Calculated properties

According to PBEsol energies in the five-frequency model, solute Sb in host Ag (T = 370 °C, −1.5 GPa applied) (remark: positive pressure is hydrostatic tension) has an overall activation energy for diffusion of solute atoms of 1.71 eV.
At the r2SCAN meta-GGA level, RbLaBe₄N₄ (P4/nbm) shows a ΔH_f of -1.16 eV/atom.